DyScSb(001) slab [#129], terminated by Dy over Sb / r²SCAN+rVV10 / work function Φ: 2.79 eV
NdB3O6 [C2/c], Zr on Nd's site / r²SCAN with HSE06 band edges (remark: 4f levels left out) / (1+/0) CTL above the VBM: 4.71 eV / (1+/0) CTL below the CBM: 2.67 eV / (0/1−) CTL above the VBM: 5.75 eV / (0/1−) CTL below the CBM: 1.63 eV / (1−/2−) CTL above the VBM: 5.89 eV / (1−/2−) CTL below the CBM: 1.49 eV
cubic Laves phase NaAu$_{2}$(100) slab, terminated by a half layer of Au over Na / r2SCAN / mean in-plane tensile surface stress: 0.6 N/m
CoFeTe4 [#10] / r²SCAN+rVV10 / minimum cobalt–tellurium bond distance d$_{min}$: 2.54 Å / minimum iron–tellurium bond distance d$_{min}$: 2.62 Å